aqueous [Ru(C2H7NO)2(H2O)2]²⁺, octahedral, singlet, ligand bound by 2 alcohol OH and 2 amine N, protonated at coordinated alcohol O ×2; ligand, in any protonation state: ethanolamine; ωB97M-V/SMD//B3LYP-D4 with no outer waters; intrinsic atomic orbital charge on Ru: 0.80 e; mean intrinsic atomic orbital charge per ethanolamine ligand: 0.44 e; mean intrinsic atomic orbital charge per water ligand: 0.16 e; intrinsic atomic orbital charge on the most positive H: 0.435 e